Computed values

formula, case, method, remark, equilibrium trap charge state with the Fermi level at E_v of Si₀.₇₅Ge₀.₂₅ [e], stable charge q at the Si₀.₇₅Ge₀.₂₅ conduction-band edge Fermi level position [e]
H_i near the SiO₂/Si-strained Si₀.₇₅Ge₀.₂₅(110) interface, "0.1 Å into Si₀.₇₅Ge₀.₂₅ from interface 2, Si coordination 2 (charge +1) and 1 (charge -1)", TASK, one site in one model; shallow levels aren't counted; its depth differs with its charge, 1, -1
a Si dangling bond (backed by two Ge and one Si) with B in place of the Si near the interface of HfO2/SiO2 on Si0.75Ge0.25(001) strained to Si, "0.6 Å into the Si0.75Ge0.25 from interface 4, the lower (001) face of Si0.75Ge0.25 against SiO2", hybrid DFT (HSE06), one site in one model; shallow levels aren't counted, 0.00, -1
Ge vacancy near the interface of pseudomorphic Si₀.₇₅Ge₀.₂₅ on Si(001), "2.1 Å from the interface 1 plane, in Si₀.₇₅Ge₀.₂₅, coordinated to 4 Si", TASK, one site in one model; shallow levels aren't counted; a nearby site is lower; a lower state of another sort isn't counted, 0.00, -2